DFT results

With DFT-PBE, we obtain for GeSc2Te4 [R-3m] a volume of 32.4 Å³ per atom.